| Compound | Space group | Functional | Result |
|---|---|---|---|
| ScMg3Au2 | Pmc21, No. 26 | r2SCAN meta-GGA | net spin moment 0.0 Bohr magnetons per atom |
| Zr2AlSi2 | P4/mbm, No. 127 | r2SCAN meta-GGA | computed band-gap energy 0.0 eV |